{"formula": "corundum (Al2O3)", "case": "O–Hf complex (O_i–Hf_Al), charge -1, atom: Hf with 7 O at 1.98 to 2.23 Å, part of the defect", "xc": "r2SCAN", "ground-state Bader charge of Hf [e]": 2.55}
{"formula": "β-Si3N4(0001) with 6.0 Si-H and 6.0 NH per nm²", "case": "etch step (*N)2(*NH)SiH + HF(g) + NH3(g) → (*N)(*NH)SiHF + *NH + NH3(g) (HF breaking the Si-N back bond (to *N), with NH3 as the proton's relay), 1.50 nm² cell", "xc": "HSE06-D3(BJ)//r2SCAN+rVV10 with a ωB97M-V cluster correction", "remark": "r2SCAN+rVV10 missed its lab check on barriers", "barrier height ΔE‡ above the adsorbed pre-reaction complex [eV]": 1.17, "transition state energy ETS referenced to the free reactants [eV]": 0.15, "reverse barrier from the adsorbed products [eV]": 0.45}
{"formula": "gaseous Sc(tBu)Cl2", "case": "name: (tert-butyl)dichloroscandium", "xc": "G0W0@ωB97X-D3(BJ)//ωB97X-D3(BJ)", "remark": "not checked against measurements", "binding energy of occupied level 13, counted from the highest, with levels of like energy grouped [eV]": 23.2, "binding energy of occupied level 14, counted from the highest, with levels of like energy grouped [eV]": 23.7, "binding energy of occupied level 15, counted from the highest, with levels of like energy grouped [eV]": 25.6, "binding energy of occupied level 16, counted from the highest, with levels of like energy grouped [eV]": 39.3}
{"formula": "H-terminated Si(100)-(2×1) (one H per dimer atom)", "case": "band of the antisymmetric Hf-N stretch of N bonded to two C and Hf (mixed with the rock of CH3 bonded to C; skeletal bend at N bonded to two C and Hf; one mode per cell) at the reacting site after the step Si-H* + Hf(NEt2)4 → Si-Hf(NEt2)3* + HNEt2, slab model with a cell area of 1.2 nm²", "xc": "rev-vdW-DF2", "remark": "the product may have lower forms", "harmonic vibrational frequency [cm⁻¹]": 429}
{"formula": "AlAs", "case": "diffusion of Al-site Zn via Al vacancies, path: the lowest for long-range travel, charge -4", "xc": "HSE06", "remark": "the pair may not be bound; a rival form or path lies close; not checked against measurements", "migration volume ΔVm = ∂Em/∂P [Å³]": -0.9, "dE_m/dε for in-plane biaxial strain, (001) plane (ε > 0 in tension, min. over orientations) [meV/%]": -38, "biaxial strain sensitivity of the activation energy for migration, (001) plane, tension positive, signed maximum over orientations [meV/%]": 88, "smallest signed change in migration barrier per unit tensile strain over all orientations, uniaxial stress along [110] [meV/%]": -23, "largest (most positive) strain coefficient of the migration energy among orientations, under uniaxial tension along [110] [meV/%]": 53}
{"formula": "V_Ge near the interface of SiO2 on strain-relaxed Si0.25Ge0.75(001)", "case": "9.0 Å into Si0.25Ge0.75 from interface no. 2, site having 3 Ge and 1 Si atoms as bonding partners", "xc": "HISS", "remark": "one site in one model; a nearby site is lower; a lower state of another sort isn't counted; not converged with the cell's size; the same calculation in HSE06 missed its lab check", "energy of the +1/0 transition level relative to the valence-band edge of Si0.25Ge0.75 [eV]": 0.08, "energy of the -1/-2 transition level relative to the valence-band edge of Si0.25Ge0.75 [eV]": 0.73}
{"formula": "second transition state for Ga–N bond cleavage in GaF2(H2O)-NHGa(OH)2(H2O) (GaN cluster model) by HF in aqueous solution", "case": "3 further explicit waters, etchant at 1 mol/L, a path on which the metal first binds the new group; at this point: Ga-N breaks and H transfer", "xc": "B3LYP-D4/C-PCM", "Ga–N(leaving group) distance [Å]": 2.871, "magnitude of the imaginary wavenumber [cm⁻¹]": 178}
{"formula": "GaN", "case": "Os at the Ga position (OsGa), charge +3, spin 1, about C3v symmetry, nucleus: Ga with 4 N at 1.92 to 2.08 Å, 3.29 Å from the atom with the most spin, mean of 3 alike", "xc": "r2SCAN on HSE06 geometries", "remark": "the isotropic part lacks core polarization; in a test radical the isotropic part was over 25% off the all-electron value", "Fermi contact term for ⁶⁹Ga [MHz]": 9.67, "b(⁶⁹Ga) (axial hf term, A∥ = a + 2b) [MHz]": 3.85}